{"compound": "Mg4RhPtIn2", "space_group": "P-6m2", "method": "r2SCAN meta-GGA", "reflection dip wavelength λ_dip [nm]": 390, "R at the reflectance dip [%]": 41}
{"compound": "Zr3Ir2Zn3", "space_group": "P-62m", "method": "r2SCAN meta-GGA", "density of states at the Fermi energy [per eV per atom]": 0.58}
{"compound": "TlPd2F5", "space_group": "Imma", "method": "r2SCAN meta-GGA", "average Tl Bader charge [e]": 0.93, "average Pd Bader charge [e]": 1.20, "average F Bader charge [e]": -0.67}
{"compound": "MnCr2F8", "space_group": "I-42m", "method": "r²SCAN + SOC", "magnetocrystalline anisotropy coefficient [MJ/m³]": 0.15, "magneto-crystalline anisotropy energy E_MCA [meV per magnetic atom]": 0.038, "spin-only saturation magnetization μ₀M_s [T]": 1.04}
{"compound": "Mo5Ge3", "space_group": "I4/mcm", "method": "r2SCAN meta-GGA", "Mo 4d contribution to N(EF) in states per eV per Mo atom": 0.78, "Ge 4s contribution to N(EF) in states per eV per Ge atom": 0.006, "Ge 4p contribution to N(EF) in states per eV per Ge atom": 0.062}
{"compound": "BeSnSb2", "space_group": "I-42d", "method": "HSE06 hybrid DFT", "calculated electronic band gap [eV]": 0.56}
{"compound": "YInSeS", "space_group": "R3m", "method": "r²SCAN+rVV10", "K0 [GPa]": 36}
{"compound": "La2ScSn2", "space_group": "P4/mbm", "method": "r2SCAN meta-GGA", "n(Sn 5s) per atom summed over filled states": 1.3, "DOS-weighted average of E − EF over occupied Sn 5s states [eV]": -7.27, "n(Sn 5p) per atom summed over filled states": 3.0, "DOS-weighted average of E − EF over occupied Sn 5p states [eV]": -1.98}
{"compound": "Mg2Ga9Al", "space_group": "P4/mmm", "method": "r2SCAN meta-GGA", "Ga 4s contribution to N(EF) in states per eV per Ga atom": 0.11, "Ga 4p contribution to N(EF) in states per eV per Ga atom": 0.27, "Al 3p contribution to N(EF) in states per eV per Al atom": 0.20}
{"compound": "La4GaCBi", "space_group": "Cmcm", "method": "r2SCAN meta-GGA", "DOS-weighted average of E − EF over occupied Bi 6p states [eV]": -2.35}
{"compound": "HfCuAl5", "space_group": "P4/mmm", "method": "r2SCAN meta-GGA", "σ_abs/V for a small spherical nanoparticle in water at λ = 400–700 nm [μm²/μm³]": 13, "σ_abs/V for a small spherical nanoparticle in water at λ = 700–1350 nm [μm²/μm³]": 4.8}
{"compound": "In3HfF9", "space_group": "Cc", "method": "r2SCAN meta-GGA", "effective hole mass parallel to b [mₑ]": 0.88, "hole effective mass along [10−1] [mₑ]": 13}
{"compound": "Sr2RhCu", "space_group": "R3m", "method": "r²SCAN+rVV10", "plasma energy [eV]": 2.46, "rms band velocity at the Fermi level [×10⁵ m/s]": 3.13, "ρ·λ [×10⁻¹⁶ Ω m²]": 36.4, "lowest plasma frequency ωp [eV]": 2.26, "plasma frequency along the direction where it is highest [eV]": 2.80, "best-axis ρλ [×10⁻¹⁶ Ω m²]": 34.2}
{"compound": "CaAg4Sn12", "space_group": "Im-3", "method": "r2SCAN meta-GGA", "L* value": 88, "CIELAB red-green coordinate a*": 1, "b* coordinate in CIELAB colour space": 3, "chroma C*": 3}
{"compound": "TiAgIn2", "space_group": "P4/mmm", "method": "r2SCAN meta-GGA", "Ti 3d contribution to N(EF) in states per eV per Ti atom": 1.13, "Ag 4d contribution to N(EF) in states per eV per Ag atom": 0.032, "In 5s contribution to N(EF) in states per eV per In atom": 0.014, "In 5p contribution to N(EF) in states per eV per In atom": 0.19}
{"compound": "CaLaAu2Zn2", "space_group": "P-3m1", "method": "r2SCAN meta-GGA", "Im ε_inter at ħω = 3 eV": 6.6, "Im ε_inter at ħω = 5 eV": 7.3}
{"compound": "MgHf", "space_group": "Pmmn", "method": "r2SCAN meta-GGA", "Im ε_inter at ħω = 0.5 eV": 61, "Im ε_inter at ħω = 0.75 eV": 58, "Im ε_inter at ħω = 1 eV": 49, "Im ε_inter at ħω = 1.25 eV": 38, "Im ε_inter at ħω = 1.5 eV": 34, "Im ε_inter at ħω = 2 eV": 23}
{"compound": "K2TiF8", "space_group": "C2/m", "method": "r2SCAN meta-GGA", "calculated minimum direct band gap [eV]": 3.76}
{"compound": "Ca2Ag7In12", "space_group": "P-6", "method": "r2SCAN meta-GGA", "volume per atom [A^3/atom]": 23.3}
{"compound": "ScPd2Sb", "space_group": "I4/mmm", "method": "r2SCAN meta-GGA", "Pd–Sb nearest-neighbor distance [Å]": 2.88, "Sc–Pd nearest-neighbor distance [Å]": 2.88}
{"compound": "Ba(OH)At", "space_group": "Pnma", "method": "r²SCAN+rVV10", "E_above_hull [meV per atom]": 0.0, "ρ [g/cm^3]": 5.84, "formation energy with SOC [eV atom⁻¹]": -1.939}
{"compound": "Ce4Si2O7S3", "space_group": "I4_1/amd", "method": "r2SCAN meta-GGA", "E_above_hull [meV per atom]": 0.0, "atomization energy per atom [eV atom⁻¹]": 6.53, "ρ [g/cm^3]": 5.27}
{"compound": "RbAgNpCl6", "space_group": "P-31c", "method": "r²SCAN+U", "μ0M [T]": 0.11}
{"compound": "C3H6N4O3", "space_group": "C2/c", "method": "r²SCAN+rVV10", "H–N nearest-neighbor distance [Å]": 1.01, "C–O nearest-neighbor distance [Å]": 1.23}